First-principles data

At the r2SCAN+rVV10 level, CrPS4 (P-1) shows an elastic tensor component C45 of 0.8 GPa, an elastic tensor component C46 of 0.3 GPa and an elastic tensor component C56 of -4.1 GPa.
According to r²SCAN, SrGaSbO5 (C2/c) (remark: elastically unstable) has an elastic tensor component C46 of 33.9 GPa.
According to r²SCAN, CaTi2O5 (Pbam) has an elastic tensor component C11 of 166 GPa, an elastic tensor component C12 of 99.0 GPa, an elastic tensor component C13 of 92.8 GPa, an elastic tensor component C22 of 295 GPa, an elastic tensor component C23 of 95.7 GPa and an elastic tensor component C33 of 295 GPa.
According to r²SCAN, K4SnSb2F14 (P-1) has an elastic tensor component C24 of -2.7 GPa, an elastic tensor component C25 of 0.5 GPa, an elastic tensor component C26 of -0.7 GPa, an elastic tensor component C34 of -3.9 GPa, an elastic tensor component C35 of -2.1 GPa and an elastic tensor component C36 of -1.4 GPa.